First-principles data

| Crystal | Symmetry | Case | Theory | Remark | Result |
|---|---|---|---|---|---|
| Hf<sub>2</sub>N<sub>2</sub>Se | P6<sub>3</sub>/mmc, #194 | - | SevenNet-l3i5 (machine-learned potential) | - | elastic stiffness c44 55.36 GPa; VRH Poisson's ratio 0.333; polycrystalline P-wave velocity 4.720 km s⁻¹; polycrystalline transverse sound velocity 2.364 km s⁻¹; Debye temperature Θ<sub>D</sub> from the average sound velocity 319.8 K |
| Pd<sub>5</sub>Cu<sub>2</sub>Sb | I4/mmm, #139 | - | PET-OMat-S (machine-learned potential) | - | elastic stiffness c44 69.55 GPa; VRH Poisson's ratio 0.363; polycrystalline P-wave velocity 4.418 km s⁻¹; polycrystalline transverse sound velocity 2.048 km s⁻¹; Debye temperature Θ<sub>D</sub> from the average sound velocity 278.1 K |
| Ga<sub>3</sub>Al<sub>3</sub>P<sub>4</sub>Sb<sub>2</sub> | P3m1, #156 | - | PET-OMAD-S (machine-learned potential) | - | elastic stiffness c44 31.20 GPa; VRH Poisson's ratio 0.287; calculated Vickers hardness (empirical relation) 4.992 GPa; polycrystalline P-wave velocity 5.278 km s⁻¹; polycrystalline transverse sound velocity 2.885 km s⁻¹; Debye temperature Θ<sub>D</sub> from the average sound velocity 337.3 K |
| Sc<sub>3</sub>AlSe<sub>3</sub>S<sub>3</sub> | R3, #146 | - | MACE-MPA-0 (machine-learned potential) | - | elastic stiffness c44 38.48 GPa; VRH Poisson's ratio 0.297; polycrystalline P-wave velocity 5.591 km s⁻¹; polycrystalline transverse sound velocity 3.004 km s⁻¹; Debye temperature Θ<sub>D</sub> from the average sound velocity 357.1 K |
| Hg<sub>2</sub>CdSTe<sub>2</sub> | I-4m2, #119 | - | DFT (r2SCAN) | - | elastic stiffness c44 14.83 GPa; VRH Poisson's ratio 0.373; polycrystalline P-wave velocity 2.992 km s⁻¹; polycrystalline transverse sound velocity 1.348 km s⁻¹; Debye temperature Θ<sub>D</sub> from the average sound velocity 142.4 K |
| TaV<sub>4</sub>W<sub>5</sub> | P4/mmm, #123 | - | PET-MAD-S 1.6 (machine-learned potential) | - | elastic stiffness c44 67.64 GPa; VRH Poisson's ratio 0.339; polycrystalline P-wave velocity 4.622 km s⁻¹; polycrystalline transverse sound velocity 2.281 km s⁻¹; Debye temperature Θ<sub>D</sub> from the average sound velocity 308.7 K |
| RuPt2Ni2Ga5 | P4mm | - | PET-OMat-S (machine-learned potential) | - | elastic stiffness c44 50.30 GPa; VRH Poisson's ratio 0.386; polycrystalline P-wave velocity 4.307 km s⁻¹; polycrystalline transverse sound velocity 1.855 km s⁻¹; Debye temperature Θ<sub>D</sub> from the average sound velocity 259.5 K |
| BaLuTe<sub>2</sub>H | P4/mmm, #123 | in the unit cell of BaLuTe<sub>2</sub>F | PET-MAD-S 1.6 (machine-learned potential) | - | elastic stiffness c44 19.93 GPa; VRH Poisson's ratio 0.211; polycrystalline P-wave velocity 3.511 km s⁻¹; polycrystalline transverse sound velocity 2.125 km s⁻¹; Debye temperature Θ<sub>D</sub> from the average sound velocity 223.9 K |
| MgTaRuCu | F-43m | - | DFT (PBEsol) | - | elastic stiffness c44 83.64 GPa; VRH Poisson's ratio 0.366; polycrystalline P-wave velocity 4.871 km s⁻¹; polycrystalline transverse sound velocity 2.240 km s⁻¹; Debye temperature Θ<sub>D</sub> from the average sound velocity 305.9 K |
| Ru<sub>2</sub>Co<sub>5</sub>Ni | I4/mmm, #139 | - | PET-OMat-S (machine-learned potential) | - | elastic stiffness c44 151.8 GPa; VRH Poisson's ratio 0.212; polycrystalline P-wave velocity 5.372 km s⁻¹; polycrystalline transverse sound velocity 3.246 km s⁻¹; Debye temperature Θ<sub>D</sub> from the average sound velocity 471.4 K |
| W<sub>2</sub>CoAg<sub>4</sub>Cu | P4/mmm, #123 | - | SevenNet-0 (machine-learned potential) | - | elastic stiffness c44 46.43 GPa; VRH Poisson's ratio 0.346 |
| ScZr<sub>4</sub>TiGe<sub>4</sub> | P4/m, #83 | - | PET-OMat-S (machine-learned potential) | - | elastic stiffness c44 92.01 GPa; VRH Poisson's ratio 0.256; polycrystalline P-wave velocity 5.614 km s⁻¹; polycrystalline transverse sound velocity 3.215 km s⁻¹; Debye temperature Θ<sub>D</sub> from the average sound velocity 397.5 K |
| Y<sub>4</sub>IrNi<sub>3</sub> | I4/mmm, #139 | - | SevenNet-l3i5 (machine-learned potential) | - | elastic stiffness c44 17.33 GPa; VRH Poisson's ratio 0.380; polycrystalline P-wave velocity 3.993 km s⁻¹; polycrystalline transverse sound velocity 1.759 km s⁻¹; Debye temperature Θ<sub>D</sub> from the average sound velocity 218.5 K |
| Cd<sub>4</sub>SnS<sub>2</sub>Se<sub>3</sub> | R-3m, #166 | - | PET-OMat-S (machine-learned potential) | - | elastic stiffness c44 27.57 GPa; VRH Poisson's ratio 0.308; polycrystalline P-wave velocity 3.910 km s⁻¹; polycrystalline transverse sound velocity 2.058 km s⁻¹; Debye temperature Θ<sub>D</sub> from the average sound velocity 239.7 K |
| hexagonal Cr<sub>2</sub>N | - | - | MACE-MPA-0 (machine-learned potential) | - | elastic stiffness c44 146.6 GPa; VRH Poisson's ratio 0.317; polycrystalline P-wave velocity 7.683 km s⁻¹; polycrystalline transverse sound velocity 3.979 km s⁻¹; Debye temperature Θ<sub>D</sub> from the average sound velocity 629.6 K |
| MgGe<sub>2</sub> | R-3m, #166 | - | PET-MAD-S 1.6 (machine-learned potential) | - | elastic stiffness c44 27.25 GPa; VRH Poisson's ratio 0.275; polycrystalline P-wave velocity 4.701 km s⁻¹; polycrystalline transverse sound velocity 2.621 km s⁻¹; Debye temperature Θ<sub>D</sub> from the average sound velocity 317.9 K |
| MnPt<sub>7</sub> | I4/mmm, #139 | - | MACE-MPA-0 (machine-learned potential) | - | elastic stiffness c44 89.02 GPa; VRH Poisson's ratio 0.363; polycrystalline P-wave velocity 4.235 km s⁻¹; polycrystalline transverse sound velocity 1.966 km s⁻¹; Debye temperature Θ<sub>D</sub> from the average sound velocity 264.9 K |
| NbTi4Mo5 | P4/mmm | - | PET-OMat-S (machine-learned potential) | - | elastic stiffness c44 1.08 GPa; VRH Poisson's ratio 0.475 |
| CaRuCuSi<sub>2</sub> | I-4m2, #119 | - | PET-OMat-S (machine-learned potential) | - | elastic stiffness c44 67.46 GPa; VRH Poisson's ratio 0.277; polycrystalline P-wave velocity 5.820 km s⁻¹; polycrystalline transverse sound velocity 3.232 km s⁻¹; Debye temperature Θ<sub>D</sub> from the average sound velocity 420.6 K |
| Ti<sub>2</sub>Fe | I4/mmm, #139 | - | EAM (force field) | doubtful: it relaxed to a cell whose proportions differ from the given one's by over 8% | elastic stiffness c44 84.03 GPa; VRH Poisson's ratio 0.357; polycrystalline P-wave velocity 5.733 km s⁻¹; polycrystalline transverse sound velocity 2.700 km s⁻¹; Debye temperature Θ<sub>D</sub> from the average sound velocity 365.9 K |
| ordered W<sub>1.5</sub>Mo<sub>1.5</sub>Ni | P4mm, #99 | - | MACE-MPA-0 (machine-learned potential) | - | elastic stiffness c44 94.22 GPa; VRH Poisson's ratio 0.389 |
| Al<sub>7</sub>P<sub>2</sub>As<sub>2</sub>Sb<sub>3</sub> | R3m, #160 | - | MACE-MPA-0 (machine-learned potential) | - | elastic stiffness c44 26.77 GPa; VRH Poisson's ratio 0.313; calculated Vickers hardness (empirical relation) 4.433 GPa; polycrystalline P-wave velocity 5.446 km s⁻¹; polycrystalline transverse sound velocity 2.841 km s⁻¹; Debye temperature Θ<sub>D</sub> from the average sound velocity 323.8 K |
| Zr2Sn2S5Se3 | P3m1 | - | PET-OMat-S+D3(BJ) (machine-learned potential) | - | elastic stiffness c44 8.12 GPa; VRH Poisson's ratio 0.277 |
| Co<sub>3</sub>Ni<sub>2</sub> | P-3m1, #164 | - | EAM (force field) | - | elastic stiffness c44 60.23 GPa; VRH Poisson's ratio 0.324; polycrystalline P-wave velocity 5.508 km s⁻¹; polycrystalline transverse sound velocity 2.813 km s⁻¹; Debye temperature Θ<sub>D</sub> from the average sound velocity 421.1 K |